Calculated properties

formula, case, functional, remark, net Cu atom uptake per ALD cycle at 200 °C [atoms/nm²], net Cu atom uptake per ALD cycle at 300 °C [atoms/nm²]
"thermal ALD of Cu on Cu(111) from Cu(acac)2, then NH3", "doses: 10 Pa for 2 s then 100 Pa for 10 s, with 5 s purges, acac: acetylacetonate", a mean-field microkinetic model on optB88-vdW//rev-vdW-DF2 (worse than guessing on published processes), "this model missed its lab check; the precursor already loosens a ligand as it lands; the model has no sink for the precursor's carbon, so any that stays limits growth; no growth of Cu, with solid C favoured; that may be false, as this functional puts deposition too far uphill", 0.0075, 0.049